diamond cubic Si in Fd-3m, interstitial Zr, charge 0, spin 1, about C3v symmetry, nucleus: Si with 4 Si at 2.35 to 2.36 Å, 5.96 Å from the atom with the most spin, mean of 6 alike / hybrid DFT (HSE06) (remark: the ground state is unsure; not fully relaxed) / N↑ − N↓ in the atom's Voronoi cell: 0.007 electrons / s-projected spin magnetization within the atom's PAW sphere: 0.001 electrons / Np↑ − Np↓ in the atom's PAW sphere: 0.002 electrons